First-principles data

Sn3Te2S2 (P-1) by DFT (r2SCAN) => density of states within about 0.4 eV of the Fermi energy 0.349 states/eV per atom
HfMn8Al3 (#156), neutral Al vacancy (next to 4 Al and 12 Mn), 36-atom supercell by DFT (PBEsol) (remark: doubtful) => density of states within about 0.4 eV of the Fermi energy 1.079 states/eV per atom, spin polarisation in the vicinity of the Fermi level 2.34 %, net spin magnetization integrated over the cell 2.142 Bohr magnetons, maximum spin magnetic moment on a single atom 0.891 Bohr magnetons
merenskyite (palladium ditelluride), Ir-for-Pd substitution, 25% Ir-doped by optPBE-vdW => density of states within about 0.4 eV of the Fermi energy 0.469 states/eV per atom
C16 Al2Cu, Mg-for-Cu substitution, 25% Mg-doped by DFT-LDA => density of states within about 0.4 eV of the Fermi energy 0.309 states/eV per atom
TaSi2 (tantalum disilicide) (#153), Sb-for-Ta substitution, 1-in-9 replacement by optB86b-vdW => density of states within about 0.4 eV of the Fermi energy 0.312 states/eV per atom
HfZr3Ti4N4 (Pm), O substituting for N (next to 5 Ti and 1 Zr), 1 in 8 by DFT (r2SCAN) => density of states within about 0.4 eV of the Fermi energy 0.475 states/eV per atom
SrY2Ni4Ga2 (#12), neutral Ni vacancy (8-fold site), 27-atom supercell by DFT (r2SCAN) => density of states within about 0.4 eV of the Fermi energy 0.657 states/eV per atom
IrSn2 (#225), Nb-for-Sn substitution, 1-in-16 replacement by r2SCAN+rVV10 => density of states within about 0.4 eV of the Fermi energy 0.369 states/eV per atom